Relaxed structures from a DFT study of a Ga dangling bond (backed by three N) near the interface of Al2SiO5 on GaN(0001)

They can include metastable forms and reference structures, such as a clean host or a free molecule. Learned potentials proposed many of the starting structures, and made any amorphous part.

A reaction's end (Al30Ga75H4N75O76Si15), relaxed in HSE06:
275
Lattice="11.4785 0 0 -0.4415 11.47 0 0.5053 -0.5656 23.5528" pbc="T T T"
N 3.584 0.927 0.04
N 0.466 1.665 0.069
N 2.694 3.965 0.1
N 8.073 5.553 0.086
N 10.281 7.848 0.077
N 7.234 8.603 0.058
N 0.992 10.138 0.053
N 9.378 10.872 0.086
Ga 8.457 0.727 0.499
Ga 5.382 1.495 0.5
Ga 3.635 7.537 0.542
Ga 7.571 3.733 0.55
Ga 4.507 4.516 0.588
Ga 1.418 5.3 0.639
Ga 9.871 6.008 0.623
Ga 6.692 6.824 0.633
Ga 5.846 9.834 0.568
Ga 2.815 10.558 0.6
Ga 2.241 2.194 0.698
Ga 10.683 3.004 0.652
Ga 0.585 8.333 0.666
Ga 8.934 9.083 0.731
Ga -0.335 11.381 0.724
N 8.469 0.69 2.482
N 5.396 1.446 2.482
N 7.597 3.74 2.519
N 3.615 7.563 2.539
N 5.845 9.882 2.533
N 2.291 2.193 2.622
N 10.688 2.98 2.598
N 4.509 4.499 2.558
N 1.426 5.296 2.589
N 9.824 6.04 2.578
N 6.721 6.81 2.589
N 0.561 8.334 2.597
N 8.945 9.101 2.646
N 2.756 10.619 2.562
N -0.347 11.38 2.641
Ga 6.714 0.188 3.171
Ga 3.644 0.926 3.2
Ga 8.908 2.468 3.177
Ga 5.832 3.229 3.165
Ga 2.75 3.998 3.199
Ga 11.141 4.768 3.218
Ga 8.043 5.525 3.186
Ga 4.944 6.289 3.175
Ga 1.884 7.063 3.238
Ga 10.272 7.818 3.237
Ga 7.154 8.594 3.209
Ga 4.079 9.341 3.18
Ga 1.003 10.117 3.241
Ga 9.348 10.899 3.228
Ga 0.526 1.702 3.254
N 6.719 0.184 5.133
N 8.923 2.464 5.133
N 5.833 3.231 5.125
N 8.047 5.525 5.144
N 4.946 6.291 5.135
N 4.071 9.352 5.145
N 3.631 0.932 5.158
N 0.537 1.696 5.199
N 2.743 3.99 5.157
N 11.143 4.76 5.163
N 1.869 7.064 5.183
N 10.267 7.83 5.182
N 7.155 8.595 5.161
N 0.988 10.123 5.188
N 9.363 10.892 5.173
Ga 11.572 -0.089 5.831
Ga 8.481 0.691 5.795
Ga 5.392 1.456 5.779
Ga 2.311 2.21 5.811
Ga 10.686 2.978 5.788
Ga 7.596 3.737 5.766
Ga 4.51 4.511 5.772
Ga 1.432 5.272 5.795
Ga 9.816 6.037 5.777
Ga 6.707 6.801 5.768
Ga 3.643 7.569 5.797
Ga 0.555 8.343 5.828
Ga 8.923 9.101 5.796
Ga 5.828 9.868 5.789
Ga 2.756 10.62 5.82
N 8.494 0.689 7.744
N 5.381 1.463 7.727
N 10.694 2.978 7.738
N 7.599 3.734 7.72
N 4.502 4.512 7.725
N 1.434 5.275 7.742
N 9.829 6.039 7.72
N 6.703 6.798 7.718
N 3.644 7.565 7.742
N 8.928 9.096 7.749
N 5.824 9.871 7.743
N 11.565 -0.094 7.795
N 2.304 2.205 7.781
N 0.566 8.359 7.78
N 2.746 10.617 7.785
Ga 6.714 0.197 8.344
Ga 8.049 5.534 8.305
Ga 3.639 0.924 8.408
Ga 0.522 1.698 8.391
Ga 8.934 2.475 8.373
Ga 5.82 3.249 8.361
Ga 2.751 4.006 8.39
Ga 11.151 4.761 8.355
Ga 4.943 6.282 8.398
Ga 1.887 7.059 8.386
Ga 10.272 7.825 8.36
Ga 7.152 8.582 8.358
Ga 4.068 9.329 8.426
Ga 9.347 10.87 8.422
Ga 0.988 10.139 8.47
N 8.072 5.547 10.231
N 6.708 0.228 10.268
N 8.948 2.493 10.333
N 5.813 3.267 10.308
N 11.166 4.756 10.305
N 1.892 7.055 10.319
N 10.305 7.813 10.297
N 7.139 8.569 10.298
N 3.638 0.918 10.379
N 0.502 1.695 10.356
N 2.738 4.006 10.359
N 4.937 6.259 10.357
N 4.067 9.299 10.379
N 9.306 10.861 10.402
N 0.976 10.173 10.484
Ga 9.829 6.04 10.847
Ga 5.402 1.469 10.937
Ga 2.286 2.206 10.884
Ga 7.597 3.795 10.852
Ga 6.717 6.778 10.884
Ga 0.579 8.324 10.94
Ga 5.841 9.885 10.896
Ga 11.483 -0.06 11.043
Ga 8.437 0.718 10.959
Ga 10.699 3.008 10.974
Ga 4.496 4.507 11.041
Ga 1.429 5.302 10.956
Ga 8.906 9.02 10.995
Ga 3.634 7.521 11.107
Ga 2.812 10.594 11.109
H 9.019 8.651 12.479
O 6.006 10.341 12.608
O 2.233 2.092 12.746
O 7.572 3.83 12.7
O 9.793 5.672 12.692
O 6.849 6.407 12.67
O 0.952 8.187 12.749
O 8.342 1.089 12.828
O 5.454 1.825 12.797
O 11.083 0.382 12.896
O 11.106 3.161 12.88
O 4.156 4.162 12.913
O 1.179 5.456 12.857
O 3.557 7.073 12.883
O 3.292 10.456 12.879
Al 7.11 2.266 13.415
Al 0.614 1.781 13.513
Al 11.136 4.835 13.485
Al 8.196 5.431 13.499
Al 3.863 2.242 13.601
Al 2.152 6.649 13.787
Al 9.502 0.191 13.878
O 8.144 10.097 14.001
Si 6.458 10.078 14.091
Si 0.553 8.817 14.18
Al 6.361 7.043 14.272
Si 4.279 4.765 14.442
O 1.338 10.196 14.448
Si 2.868 10.802 14.376
O 10.496 8.883 14.473
O 3.454 0.9 14.647
O 8.133 7.038 14.607
O 5.955 8.648 14.616
O 5.56 5.604 14.83
Al 8.837 8.637 14.84
O 8.767 4.486 14.871
O 7.117 2.404 15.087
O 4.097 3.253 15.132
O 2.954 5.509 15.098
O 1.156 7.534 15.07
O 6.486 -0.289 15.161
O 0.782 1.718 15.185
O 11.197 5.252 15.261
O 9.718 0.76 15.457
O 3.559 10.288 15.834
Si 9.771 4.762 16.026
Al 0.107 6.759 16.431
O 8.616 9.24 16.409
Al 5.62 -0.376 16.645
Al 1.084 0.841 16.575
Si 6.684 2.438 16.583
Al 3.65 2.4 16.74
O 5.321 1.517 16.838
O 10.108 3.375 16.85
O 0.785 10.595 16.884
Al 9.496 1.355 17.007
O 1.768 3.515 16.963
Al 2.779 5.041 16.964
O 9.704 6.115 16.955
O 6.602 3.885 17.232
O 2.707 0.989 17.302
O 1.471 6.187 17.416
O 11.175 8.164 17.386
Al 2.667 10.643 17.384
O 7.788 1.615 17.538
Al 11.71 3.247 17.692
O 4.007 3.882 17.745
O 3.896 6.607 17.7
O 6.715 6.771 17.755
Si 8.153 9.7 17.826
O 6.543 10.134 17.769
O 11.31 1.394 17.874
Si 0.408 9.432 17.966
O 9.379 -0.282 18.225
Al 8.439 6.732 18.229
O 2.036 9.057 18.187
O 4.222 10.8 18.205
Si 5.322 6.892 18.534
Al 2.419 7.325 18.452
Al 5.555 4.078 18.602
O 8.458 8.443 18.809
Al 10.759 0.153 19.248
O 11.319 4.099 19.151
Al 5.446 10.054 19.215
O 11.257 10.202 19.201
O 8.843 5.312 19.274
O 4.971 8.3 19.277
Al 7.54 1.731 19.399
O 9.165 2.546 19.465
O 6.195 2.816 19.65
O 5.372 5.579 19.56
Si 9.773 4.089 19.662
O 7.101 0.081 19.98
O 2.07 6.959 20.055
O 10.69 0.903 20.9
O 5.349 10.018 21.077
O 1.742 -0.374 21.318
O 1.419 2.571 21.327
O 10.137 3.817 21.29
O 2.322 4.728 21.327
O 9.391 7.302 21.319
O 7.664 1.984 21.35
O 4.608 2.624 21.426
O 6.348 7.491 21.361
O 2.922 9.038 21.38
O 8.032 9.84 21.354
Al 9.439 2.147 21.532
Si 6.239 2.938 21.52
O 6.689 4.481 21.51
Al 5.659 5.873 21.519
O 0.298 6.033 21.49
Si 2.408 6.358 21.505
O 4.044 6.68 21.515
Al 4.604 8.435 21.542
O 0.23 8.65 21.469
Si 6.753 10.792 21.483
Al 0.466 4.236 21.598
Al 7.926 8.128 21.714
Al 0.831 0.993 21.766
Al 3.049 3.21 21.808
Si 1.517 9.592 21.832
Si 10.875 7.318 21.875
H 4.036 0.363 22.575
H 8.539 5.002 22.621
H 9.888 10.226 22.622
N 7.176 -0.344 23.255
N 9.467 1.934 23.431
N 6.314 2.691 23.425
N 2.313 6.525 23.381
N 11.69 4.173 23.53
N 5.471 5.717 23.541
N 4.628 8.742 23.505

A reaction's end (Al30Ga75H4N75O76Si15), relaxed in HSE06:
275
Lattice="11.4785 0 0 -0.4415 11.47 0 0.5053 -0.5656 23.5528" pbc="T T T"
N 3.589 0.919 0.042
N 0.473 1.658 0.074
N 2.701 3.958 0.102
N 8.079 5.545 0.084
N 10.286 7.842 0.078
N 7.238 8.598 0.05
N 0.995 10.129 0.055
N 9.382 10.867 0.084
Ga 8.462 0.721 0.502
Ga 5.385 1.492 0.504
Ga 7.575 3.727 0.558
Ga 4.515 4.509 0.589
Ga 1.427 5.294 0.648
Ga 9.874 6.004 0.632
Ga 6.697 6.818 0.634
Ga 3.639 7.527 0.554
Ga 5.851 9.823 0.574
Ga 2.818 10.55 0.609
Ga 2.248 2.187 0.704
Ga 10.691 2.995 0.665
Ga 0.59 8.324 0.672
Ga 8.936 9.076 0.732
Ga -0.331 11.373 0.729
N 8.476 0.676 2.482
N 5.402 1.434 2.482
N 7.604 3.727 2.522
N 3.621 7.548 2.544
N 5.852 9.866 2.534
N 2.298 2.18 2.624
N 10.695 2.968 2.604
N 4.517 4.486 2.559
N 1.433 5.284 2.595
N 9.83 6.027 2.582
N 6.728 6.796 2.588
N 0.567 8.319 2.601
N 8.951 9.086 2.644
N 2.763 10.604 2.565
N -0.341 11.365 2.642
Ga 6.721 0.172 3.172
Ga 3.65 0.911 3.204
Ga 8.915 2.453 3.182
Ga 5.839 3.215 3.17
Ga 2.758 3.985 3.204
Ga 11.148 4.756 3.227
Ga 8.05 5.512 3.193
Ga 4.953 6.276 3.182
Ga 1.89 7.051 3.249
Ga 10.278 7.805 3.245
Ga 7.162 8.579 3.216
Ga 4.086 9.326 3.189
Ga 1.008 10.101 3.248
Ga 9.355 10.883 3.233
Ga 0.534 1.685 3.259
N 6.728 0.159 5.13
N 8.931 2.442 5.136
N 5.84 3.211 5.128
N 8.055 5.505 5.148
N 4.956 6.274 5.139
N 4.081 9.331 5.15
N 3.638 0.91 5.159
N 0.546 1.674 5.199
N 2.751 3.972 5.16
N 11.151 4.743 5.169
N 1.878 7.046 5.191
N 10.276 7.809 5.186
N 7.166 8.573 5.163
N 0.996 10.101 5.191
N 9.373 10.867 5.173
Ga 11.58 -0.113 5.839
Ga 8.49 0.662 5.796
Ga 5.401 1.429 5.775
Ga 2.318 2.189 5.811
Ga 10.697 2.958 5.788
Ga 7.606 3.716 5.769
Ga 4.518 4.495 5.774
Ga 1.44 5.255 5.803
Ga 9.824 6.021 5.79
Ga 6.718 6.782 5.78
Ga 3.654 7.55 5.81
Ga 0.56 8.323 5.842
Ga 8.933 9.077 5.812
Ga 5.841 9.843 5.8
Ga 2.763 10.595 5.825
N 8.503 0.649 7.739
N 5.388 1.428 7.72
N 10.71 2.952 7.734
N 7.608 3.7 7.725
N 4.51 4.495 7.727
N 1.443 5.256 7.75
N 9.835 6.014 7.732
N 6.719 6.771 7.728
N 5.84 9.838 7.75
N 11.577 -0.124 7.798
N 2.312 2.183 7.778
N 3.658 7.54 7.757
N 0.573 8.335 7.79
N 8.94 9.062 7.754
N 2.758 10.586 7.787
Ga 6.725 0.163 8.345
Ga 5.818 3.214 8.337
Ga 8.058 5.504 8.31
Ga 3.644 0.895 8.397
Ga 0.531 1.666 8.392
Ga 8.953 2.43 8.351
Ga 2.759 3.983 8.386
Ga 11.158 4.737 8.356
Ga 4.964 6.262 8.412
Ga 1.896 7.042 8.397
Ga 10.276 7.806 8.406
Ga 7.177 8.554 8.403
Ga 4.086 9.306 8.439
Ga 0.999 10.112 8.48
Ga 9.357 10.823 8.456
N 8.074 5.483 10.25
N 6.714 0.193 10.273
N 8.97 2.443 10.309
N 5.797 3.217 10.285
N 11.179 4.717 10.311
N 1.919 7.034 10.333
N 10.338 7.757 10.332
N 7.145 8.524 10.328
N 3.635 0.89 10.363
N 0.521 1.664 10.358
N 2.748 3.982 10.358
N 4.968 6.226 10.383
N 4.079 9.281 10.396
N 9.323 10.83 10.403
N 0.994 10.144 10.499
Ga 7.592 3.698 10.76
Ga 9.837 6.005 10.839
Ga 8.464 0.658 10.931
Ga 5.393 1.421 10.914
Ga 2.297 2.179 10.873
Ga 1.442 5.282 10.937
Ga 6.753 6.75 10.898
Ga 5.874 9.84 10.904
Ga 11.478 -0.101 11.037
Ga 10.713 2.968 10.958
Ga 4.506 4.476 11.023
Ga 0.586 8.297 10.956
Ga 3.661 7.5 11.107
Ga 2.825 10.575 11.115
Ga 8.933 8.932 11.373
O 7.53 3.623 12.626
O 6.019 10.297 12.627
O 2.254 2.104 12.745
O 9.743 5.529 12.691
O 6.937 6.302 12.73
O 8.344 1.044 12.806
O 5.407 1.764 12.786
O 1.185 5.478 12.85
O 1.018 8.198 12.783
O 11.111 0.401 12.897
O 11.118 3.149 12.886
O 4.197 4.175 12.914
O 3.589 7.075 12.896
O 3.348 10.561 12.888
Al 8.137 5.094 13.328
Al 7.049 2.1 13.412
Al 0.645 1.781 13.503
Al 11.17 4.822 13.461
H 8.563 7.523 13.475
Al 3.865 2.284 13.601
Al 2.145 6.698 13.765
Al 9.544 0.248 13.858
Si 6.461 10.076 14.114
O 8.143 10.198 14.073
Si 0.621 8.883 14.194
Al 6.425 7.041 14.272
Si 4.289 4.815 14.435
O 8.313 7.386 14.432
Si 2.932 10.872 14.392
O 10.586 9.12 14.495
O 1.424 10.242 14.454
O 3.472 0.971 14.704
O 6 8.631 14.656
O 5.571 5.651 14.85
O 8.511 4.698 14.964
Al 8.978 8.947 14.964
O 7.115 2.409 15.067
O 4.113 3.304 15.13
O 2.953 5.547 15.082
O 1.125 7.557 15.085
O 6.45 -0.283 15.163
O 0.78 1.727 15.179
O 11.093 5.278 15.223
O 9.721 0.785 15.461
O 3.583 10.328 15.857
Si 9.667 4.834 16.006
Al 0.088 6.777 16.443
Al 1.061 0.839 16.567
Si 6.659 2.449 16.564
O 8.681 9.302 16.553
Al 5.612 -0.355 16.671
Al 3.624 2.399 16.7
O 5.302 1.527 16.827
O 10.039 3.408 16.759
O 1.745 3.547 16.889
Al 2.774 5.053 16.945
O 0.774 10.594 16.87
Al 9.476 1.437 16.989
O 9.661 6.168 16.959
O 6.566 3.894 17.213
O 2.675 1.005 17.312
O 1.461 6.199 17.404
O 11.161 8.173 17.413
Al 2.655 10.666 17.395
O 7.761 1.624 17.517
Al 11.675 3.283 17.59
O 3.972 3.872 17.744
O 3.887 6.609 17.684
O 6.714 6.8 17.735
O 11.275 1.43 17.834
O 6.525 10.154 17.801
Si 8.133 9.751 17.948
Si 0.398 9.45 17.973
O 2.025 9.07 18.192
O 4.202 10.828 18.23
O 9.326 -0.233 18.327
Al 8.418 6.757 18.278
Al 2.415 7.332 18.448
Si 5.314 6.897 18.518
Al 5.525 4.066 18.595
O 8.405 8.459 18.897
O 11.285 4.134 19.041
Al 5.41 10.06 19.238
O 11.247 10.252 19.188
Al 10.753 0.209 19.252
O 8.828 5.32 19.281
O 4.953 8.302 19.26
Al 7.547 1.732 19.394
O 9.172 2.555 19.407
O 5.374 5.582 19.537
O 6.2 2.818 19.64
Si 9.775 4.094 19.628
O 7.065 0.099 20.007
O 2.072 6.95 20.048
O 10.702 0.93 20.907
O 5.341 10.007 21.09
O 10.173 3.81 21.248
O 1.745 -0.379 21.321
O 7.694 2.016 21.333
O 1.429 2.571 21.333
O 2.326 4.726 21.331
O 9.395 7.298 21.319
O 4.618 2.633 21.419
O 6.347 7.492 21.353
O 2.92 9.025 21.382
O 8.027 9.847 21.355
Al 9.458 2.158 21.549
Si 6.25 2.945 21.513
O 6.694 4.489 21.502
Al 5.66 5.874 21.52
O 0.307 6.031 21.493
Si 2.407 6.357 21.504
O 4.045 6.674 21.509
O 0.23 8.648 21.463
Si 6.743 10.79 21.493
Al 0.481 4.235 21.63
Al 4.601 8.426 21.562
Al 7.928 8.13 21.703
Al 0.844 0.992 21.774
Al 3.06 3.209 21.811
Si 1.518 9.586 21.837
Si 10.879 7.314 21.879
H 4.039 0.352 22.576
H 8.543 4.997 22.619
H 9.895 10.221 22.62
N 7.177 -0.345 23.26
N 9.475 1.932 23.437
N 6.323 2.686 23.417
N 2.318 6.519 23.383
N 11.693 4.167 23.541
N 5.475 5.712 23.539
N 4.629 8.732 23.512
